WN (Pm3̄m), Cl at a vacancy trap on the W sublattice, Cl surrounded by 3 W and 7 N, with matrix N pushed off the regular sites by r2SCAN meta-GGA (remark: rough, from a coarse k-mesh) → trace of the relaxation volume tensor 7.7 Å³
HfSiO₄ (I4₁/amd), Al_Si–F_O complex, lowest-energy structure taken separately for each charge by HSEsol (remark: not checked against measurements) → V_rel (q = 0) 4.1 Å³, slope of the defect formation energy versus biaxial strain in the (001) plane (tensile positive) for charge state 0 -31 meV/%, lowest slope of formation energy vs. tensile strain among defect orientations, uniaxial stress along [100], charge 0 -42 meV/%, strain derivative of the defect formation energy for uniaxial stress along [100] (tensile strain positive), charge state 0, maximum over defect orientations 13 meV/%